Computed values

[r²SCAN shifted to the HSE06 gap] KAgPO4 (Pna21): calculated onset above band gap = 0.05 eV, onset of direct absorption at 10 per μm = 1.78 eV, direct absorption at 589 nm = 28 per μm, efficiency of an ideal solar cell 0.5 μm thick by direct absorption = 26.9 %
[r²SCAN shifted to the HSE06 gap] Ba2IrO5 (Pnma): calculated onset above band gap = 0.19 eV, onset of direct absorption at 10 per μm = 2.33 eV, direct absorption at 589 nm = 0.33 per μm, efficiency of an ideal solar cell 0.5 μm thick by direct absorption = 17.7 %
[r²SCAN shifted to the HSE06 gap] Na2SrOsO6 (P21/c): calculated onset above band gap = 0.38 eV, onset of direct absorption at 10 per μm = 2.75 eV, direct absorption at 589 nm = 0.00 per μm, efficiency of an ideal solar cell 0.5 μm thick by direct absorption = 10.6 %
[r²SCAN shifted to the HSE06 gap] KCoRhSe₃ (P2₁/m): calculated onset above band gap = 0.21 eV, onset of direct absorption at 10 per μm = 1.99 eV, direct absorption at 589 nm = 16 per μm, efficiency of an ideal solar cell 0.5 μm thick by direct absorption = 20.8 %
[r²SCAN+rVV10 shifted to the HSE06 gap] CsCeS₂Cl (P2₁/m): calculated onset above band gap = 0.27 eV, onset of direct absorption at 10 per μm = 2.67 eV, direct absorption at 589 nm = 0.00 per μm, efficiency of an ideal solar cell 0.5 μm thick by direct absorption = 9.8 %
[r²SCAN+rVV10 shifted to the HSE06 gap] SrSe₃ (Pc): calculated onset above band gap = 0.09 eV, onset of direct absorption at 10 per μm = 1.89 eV, efficiency of an ideal solar cell 0.5 μm thick by direct absorption = 30.8 %
[r²SCAN+rVV10 shifted to the HSE06 gap] β-tellurium monoiodide (C2/m): calculated onset above band gap = 0.39 eV, onset of direct absorption at 10 per μm = 2.02 eV, direct absorption at 589 nm = 15 per μm, efficiency of an ideal solar cell 0.5 μm thick by direct absorption = 20.9 %
[r²SCAN shifted to the HSE06 gap] PuHfO3 (Pnma): calculated onset above band gap = 0.06 eV, onset of direct absorption at 10 per μm = 1.58 eV, direct absorption at 589 nm = 27 per μm, efficiency of an ideal solar cell 0.5 μm thick by direct absorption = 31.4 %